Computed values

Compound; Space group; System; Theory; Remark; Result
ordered Hg0.25Zn0.75Se0.5Te0.5; P3m1; P at the Se position (next to 4 Zn), 1 in 8; r2SCAN+rVV10; -; ΔE_sub 1.28 eV
ordered Mg0.125Cd0.5Zn0.375S; Cm; neutral S-site vacancy (site 5 of 8), 32-atom cell, from the pure elements; LDA; doubtful: it includes the strain energy of another functional's geometry; E_f 3.46 eV
Sc4AsTe3; I4/mmm; -; r2SCAN; -; volume 24.4 Å3/atom
RbNaZnS2; C2/c; neutral Rb-site vacancy, 30-atom cell; PBEsol; doubtful; "total spin moment per cell 0.301 μ_B; largest local magnetic moment (spin contribution) 0.021 μ_B"
La2CuZnSi2; P-6m2; -; AM05; -; DOS near EF (about ±0.4 eV) 0.687 states/eV per atom
ordered Hg0.75Zn0.25Se0.5Te0.5; R3m; (11-20) surface, 8.8 Å film; PBEsol; -; calculated minimum vertical band gap 0.803 eV
ZrPd2Si2; Cmc2_1; neutral Zr-site vacancy, 30-atom cell, from the pure elements; r2SCAN+D3(BJ)-ATM; -; E_f 3.53 eV
HfAgZn; I4mm; (110) surface, 10.8 Å film; r2SCAN; -; "average nearest-neighbor distance 2.741 angstrom; slab thickness between the outermost nuclei 8.741 angstrom; smallest interatomic separation 2.681 angstrom"
LiSrZnF6; P312; (11-20) surface, 7.7 Å film; HSE12s; -; DOS near EF (about ±0.2 eV) 0.629 states/eV per atom
CoNiSi; Pnma; (001) surface, 14.0 Å film; HISS; doubtful: it includes the strain energy of another functional's geometry; γ_surf 2.34 J/m^2
Y4Pd2Ag; R-3m; (10-11) surface, 12.6 Å film; BLYP; doubtful: it includes the strain energy of another functional's geometry; γ_surf 0.89 J/m^2
HfTiSi; P-62m; (10-10) surface, 12.0 Å film; PBEsol; -; work function 3.90 eV
Fe8Co2Si; C2/m; -; PBEsol; -; compression modulus 213 GPa
TaNiRh; C2; -; PBEsol; -; DOS near EF (about ±0.4 eV) 0.649 states/eV per atom
Li4IrO4; I4/m; (110) surface, 10.1 Å film; r2SCAN+D3(BJ)-ATM; not the ground state; ionization potential 4.50 eV
Hf2TiIrO8; Cmm2; -; SevenNet-0 (machine-learned potential); without LO-TO splitting; ω_max(Γ) 727 cm-1
Cu2NiSnO4; P2/m; neutral Ni vacancy, 32-atom cell, from the pure elements; HSE06; doubtful: it includes the strain energy of another functional's geometry; E_f 4.56 eV
BaPdCuSi; R3m; -; PBEsol; -; E_form -0.48 eV/atom
AuAgC4N4; P2/c; Se at the N position (site 2 of 2), 1 in 16; HSE06; -; "calculated HOMO-LUMO energy gap ΔEHL 1.286 eV; total spin moment per cell 1 μ_B; largest local magnetic moment (spin contribution) 0.205 μ_B"
Ba3Hf2ZrO9; P-3m1; Cl substituting for O (next to 1 Hf and 1 Zr), 1 in 18; HSE06; -; "calculated widest gap in the density of states around EF 4.569 eV; calculated HOMO-LUMO energy gap ΔEHL 0.000 eV"
Y2PtNiC; P4/mmm; neutral Ni vacancy, 30-atom cell, from the pure elements; N12; -; E_f 3.17 eV
CsPdO6I; P312; (11-20) surface, 10.3 Å film; r2SCAN; -; calculated VBM–CBM gap 0.61 eV
IrRh2In4; -; (10-11) surface slab, about 8 Å thick (on the ordered crystal's own axes), with Pb for the outermost In; r2SCAN; -; DOS near EF (about ±0.2 eV) 0.575 states/eV per atom
Mo2CrS2Se4; P3m1; Sb substituting for Se (site 2 of 4), 1 in 16; rVV10; doubtful: the moment doesn't fit the electron count, so bands are partly filled on this k-mesh; "total spin moment per cell 0.875 μ_B; largest local magnetic moment (spin contribution) 1.533 μ_B"
TaWS2Se2; P3m1; Sb at the W position, 1 in 4; r2SCAN+D3(BJ); -; DOS near EF (about ±0.4 eV) 0.418 states/eV per atom
ordered InP0.5Sb0.5; I-42d; (110) surface, 8.8 Å film; rMS-RPBEl; -; conduction band minimum below the vacuum level 3.63 eV
ordered In0.5Al0.5Se0.25S0.75; Cm; -; r2SCAN; -; "mean separation ⟨d⟩ between sulfur and its 2 closest neighbors 2.242 angstrom; mean separation ⟨d⟩ between selenium and its 2 closest neighbors 2.391 angstrom"
Sc5As4S; Immm; -; r2SCAN; -; volume 20.0 Å3/atom
BaSrF2; R-3m; (11-20) surface, 8.8 Å film; HSE06; -; calculated VBM–CBM gap 0.00 eV
Ca3BSbO3; P63/mmc; P substituting for O, 1 in 18; DD-RSH-CAM; -; "calculated widest gap in the density of states around EF 2.018 eV; total spin moment per cell 1 μ_B; largest local magnetic moment (spin contribution) 0.230 μ_B"
Rh3Se8; R-3; Ga substituting for Rh, 1 in 9; rev-vdW-DF2; -; DOS near EF (about ±0.4 eV) 0.358 states/eV per atom
Y4Pt6ZnPdCd4; Cm; -; PET-MAD-S 1.6 (machine-learned potential); -; "S-wave velocity of the polycrystalline material 1.758 km s⁻¹; ΘD (elastic) 216.7 K"